Crystal & Space group & Functional & Remark & Result \\
\hline
Na2Al2SeS3 & P1 & MS2 & - & hole conductivity effective mass (directional harmonic mean) 1.930 m₀ \\
CdHg2ZnS4 & No. 160 & DFT-PBEsol & doubtful: the gap is so narrow that the bands may be inverted & hole conductivity effective mass (directional harmonic mean) 0.090 m₀ \\
Ag2AuTlTiTe4 & P-42m & HSE12 & doubtful & hole conductivity effective mass (directional harmonic mean) 0.444 m₀ \\
BeCd4Se5 & No. 160 & DFT-PBEsol & - & hole conductivity effective mass (directional harmonic mean) 0.206 m₀; G_VRH 16.08 GPa; VRH Young's modulus 43.90 GPa; single-crystal elastic constant C11 73.03 GPa; single-crystal elastic constant C12 41.75 GPa \\
Sn5ZnS3Se3 & R3 & TASK & - & hole conductivity effective mass (directional harmonic mean) 0.393 m₀ \\
MgAl2B2O7 & No. 155 & DFT (r2SCAN) & doubtful & hole conductivity effective mass (directional harmonic mean) 3.689 m₀ \\
InAl4As3Sb2 & Imm2 & LAK & - & hole conductivity effective mass (directional harmonic mean) 0.246 m₀ \\
Na2TlBiIBr5 & P1 & r2SCAN+D4 & - & hole conductivity effective mass (directional harmonic mean) 0.971 m₀ \\
HfSn3S4Se4 & P3m1 & rVV10 & doubtful: the gap is so narrow that the bands may be inverted & hole conductivity effective mass (directional harmonic mean) 0.704 m₀ \\
Ni2Cl5F3 & Cm & hybrid DFT (HSE06) & not the ground state; doubtful & hole conductivity effective mass (directional harmonic mean) 0.425 m₀; highest spin moment of any atom 1.709 μ_B \\
Bi2TeS3 & P1 & DFT (r2SCAN) & - & hole conductivity effective mass (directional harmonic mean) 0.543 m₀; G_VRH 7.18 GPa; VRH Young's modulus 18.94 GPa; highest Γ-point phonon frequency of the simulation cell 470.8 cm^-1; VRH Poisson's ratio 0.319; polycrystalline longitudinal elastic wave velocity vl 2.166 km/s \\
Lu3ScS3O4 & No. 38 & optB86b-vdW & - & hole conductivity effective mass (directional harmonic mean) 0.794 m₀ \\
PbHgS2 & No. 156 & DFT (LDA) & - & hole conductivity effective mass (directional harmonic mean) 0.703 m₀ \\
NaAgMgSiTe4 & I-4 & TASK & - & hole conductivity effective mass (directional harmonic mean) 0.825 m₀ \\
ordered Sr0.25Ba0.75S & No. 123 & DFT-PBEsol & - & hole conductivity effective mass (directional harmonic mean) 0.541 m₀; G_VRH 27.40 GPa; VRH Young's modulus 69.01 GPa; single-crystal elastic constant C11 82.11 GPa; single-crystal elastic constant C12 43.42 GPa \\
Zn2HfTiN4 & P2/m & N12 & doubtful & hole conductivity effective mass (directional harmonic mean) 0.595 m₀ \\
CsLiCdO2 & P3m1 & optB86b-vdW & - & hole conductivity effective mass (directional harmonic mean) 1.085 m₀ \\
Hf4N4AtBr3 & Fmm2 & rVV10 & - & hole conductivity effective mass (directional harmonic mean) 0.537 m₀; G_VRH 28.42 GPa; VRH Young's modulus 70.06 GPa; highest Γ-point phonon frequency of the simulation cell 758.3 cm^-1; energy of mixing ΔE_mix (reference states: HfNAt and HfNBr, both in space group Pmmn) 0.153 meV/atom; VRH Poisson's ratio 0.233 \\
Zr2Pt2GaSb & No. 122 & DFT-PBEsol & - & hole conductivity effective mass (directional harmonic mean) 0.610 m₀; G_VRH 63.31 GPa; VRH Young's modulus 166.3 GPa; single-crystal elastic constant C11 217.4 GPa; single-crystal elastic constant C12 115.1 GPa \\
AgMnAlTe3 & Cm & DFT-PBEsol & not the ground state; doubtful: the gap is so narrow that the bands may be inverted & hole conductivity effective mass (directional harmonic mean) 0.172 m₀ \\
Pb4CdS3Se2 & No. 107 & r2SCAN+rVV10 & - & hole conductivity effective mass (directional harmonic mean) 0.234 m₀ \\
InAl3PSb3 & No. 25 & WC & - & hole conductivity effective mass (directional harmonic mean) 0.147 m₀ \\
Li2AgBiF6 & No. 146 & DFT (r2SCAN) & doubtful & hole conductivity effective mass (directional harmonic mean) 6.302 m₀ \\
CsSrCO3F & No. 187 & DFT (r2SCAN) & doubtful & hole conductivity effective mass (directional harmonic mean) 2.177 m₀ \\
CsMgInBr2Cl4 & No. 5 & DFT (r2SCAN) & doubtful & hole conductivity effective mass (directional harmonic mean) 3.957 m₀ \\
Y2Ag2Te3Se & Cm & WC & - & hole conductivity effective mass (directional harmonic mean) 0.364 m₀ \\
ScYAl2N4 & No. 10 & WC & - & hole conductivity effective mass (directional harmonic mean) 0.453 m₀ \\
CsNaO & No. 129 & DFT (r2SCAN) & doubtful & hole conductivity effective mass (directional harmonic mean) 3.168 m₀ \\
KCaP & No. 129 & DFT-PBEsol & - & hole conductivity effective mass (directional harmonic mean) 1.181 m₀; G_VRH 11.78 GPa; VRH Young's modulus 30.73 GPa; single-crystal elastic constant C11 53.25 GPa; single-crystal elastic constant C12 3.92 GPa \\
NaAlS2 & R-3m & DFT-PBEsol & - & hole conductivity effective mass (directional harmonic mean) 0.744 m₀; G_VRH 41.88 GPa; VRH Young's modulus 102.9 GPa; single-crystal elastic constant C11 142.2 GPa; single-crystal elastic constant C12 40.32 GPa \\
ScLuO3 & P-6m2 & DFT (LDA) & - & hole conductivity effective mass (directional harmonic mean) 1.912 m₀ \\
KNaCdS2 & No. 119 & DFT (r2SCAN) & doubtful & hole conductivity effective mass (directional harmonic mean) 0.879 m₀ \\